Simulation summary

| crystal | symmetry | case | experimental value | functional | computed band gap Eg [eV] |
|---|---|---|---|---|---|
| MgZrPdAg | F-43m, no. 216 | - | - | DFT-HSE06 | 0.0 |
| In4NPAs2 | P3m1 | +1.5% biaxial strain in the (10-10) plane | - | DFT-PBEsol | 0.0 |
| Ti2W | I4/mmm | +3% biaxial strain in the (001) plane, other dimensions held | - | r²SCAN+SOC | 0.0 |
| Ir4NiPd3Si4 | I-42m, no. 121 | - | - | DFT-r2SCAN | 0.0 |
| AgInSe2 | R3m, no. 160 | - | AgInSe2 (I-42d): band gap 1.2 eV | DFT-HSE06 | 0.0 |
| KBrCl2 | R-3m, no. 166 | +4.5% shear strain between [1-100] and [0001] | - | DFT-HSE06 | 3.8 |
| Au2HgCl2Br2 | C2, no. 5 | on the lattice of Ag2HgCl2Br2 | - | LAK | 1.6 |
| Ti2Ni | I4/mmm, no. 139 | +1.2% biaxial strain in the (001) plane | - | HISS | 0.0 |
| InGa6P5As2 | R3m, no. 160 | - | - | DD-PBE0 | 1.0 |
| Mg4Zn2S4TeSe | Cm, no. 8 | - | - | TASK | 4.5 |
| LiHfPdIn | F-43m, no. 216 | - | - | DFT-HSE06 | 0.8 |
| Ga4AlP4Sb | Imm2 | -2% biaxial strain in the (001) plane | - | B1WC | 1.2 |
| Mg2ZnN2 | I4/mmm | -3.6% biaxial strain in the (100) plane, other dimensions held | - | r²SCAN0 | 1.9 |
| LuSb2O4Cl | P4/mmm | +1.6% biaxial strain in the (100) plane | - | DFT-HSE06 | 1.8 |
| ZrRh2Cu | P4/mmm, no. 123 | - | - | HSE12s | 0.0 |
| VTiCN | I41md, no. 109 | - | - | DFT-PBEsol | 0.0 |